With Boltzmann equation in r2SCAN+U, we obtain for NiMnSc2O6 in P2_1/c (remark: without scattering by spins) a ratio of the lattice thermal conductivity in r2SCAN+U at 300 K in the best direction to that in the worst of 1.23, a lattice thermal conductivity in r2SCAN+U at 300 K in the worst direction of 4.39 W/(m K) and a mean lattice thermal conductivity at 300 K by the Boltzmann equation in r2SCAN+U of 4.93 W/(m K).
With Boltzmann equation in r2SCAN+U, we obtain for La5Mo2O12 in C2 (remark: without scattering by spins) a ratio of the lattice thermal conductivity in r2SCAN+U at 300 K in the best direction to that in the worst of 1.3, a lattice thermal conductivity in r2SCAN+U at 300 K in the worst direction of 3.76 W/(m K) and a mean lattice thermal conductivity at 300 K by the Boltzmann equation in r2SCAN+U of 4.22 W/(m K).
Calculations on Ti2VO4 in Fdd2 with Boltzmann equation in r2SCAN+U (remark: without scattering by spins) yield a ratio of the lattice thermal conductivity in r2SCAN+U at 300 K in the best direction to that in the worst of 1.53, a lattice thermal conductivity in r2SCAN+U at 300 K in the worst direction of 8.41 W/(m K) and a mean lattice thermal conductivity at 300 K by the Boltzmann equation in r2SCAN+U of 10.31 W/(m K).
With Boltzmann equation in r2SCAN+U, we obtain for FeS2O6 in P-1 (remark: without scattering by spins) a ratio of the lattice thermal conductivity in r2SCAN+U at 300 K in the best direction to that in the worst of 1.57, a lattice thermal conductivity in r2SCAN+U at 300 K in the worst direction of 1.67 W/(m K) and a mean lattice thermal conductivity at 300 K by the Boltzmann equation in r2SCAN+U of 2.08 W/(m K).
Calculations on MgMn4O8 in P-1 with Boltzmann equation in r2SCAN+U (remark: without scattering by spins) yield a ratio of the lattice thermal conductivity in r2SCAN+U at 300 K in the best direction to that in the worst of 3.11, a lattice thermal conductivity in r2SCAN+U at 300 K in the worst direction of 5.30 W/(m K) and a mean lattice thermal conductivity at 300 K by the Boltzmann equation in r2SCAN+U of 11.52 W/(m K).
With Boltzmann equation in r2SCAN+U, we obtain for GaMoO3 in C2/c (remark: without scattering by spins) a ratio of the lattice thermal conductivity in r2SCAN+U at 300 K in the best direction to that in the worst of 1.48, a lattice thermal conductivity in r2SCAN+U at 300 K in the worst direction of 11.83 W/(m K) and a mean lattice thermal conductivity at 300 K by the Boltzmann equation in r2SCAN+U of 14.49 W/(m K).
With Boltzmann equation in r2SCAN+U, we obtain for glaucochroite (CaMnSiO4) (remark: without scattering by spins) a ratio of the lattice thermal conductivity in r2SCAN+U at 300 K in the best direction to that in the worst of 1.49, a lattice thermal conductivity in r2SCAN+U at 300 K in the worst direction of 3.59 W/(m K) and a mean lattice thermal conductivity at 300 K by the Boltzmann equation in r2SCAN+U of 4.78 W/(m K).
Calculations on BaSrFe4O8 in P-31m with Boltzmann equation in r2SCAN+U (remark: without scattering by spins) yield a ratio of the lattice thermal conductivity in r2SCAN+U at 300 K in the best direction to that in the worst of 1.17, a lattice thermal conductivity in r2SCAN+U at 300 K in the worst direction of 1.43 W/(m K) and a mean lattice thermal conductivity at 300 K by the Boltzmann equation in r2SCAN+U of 1.60 W/(m K).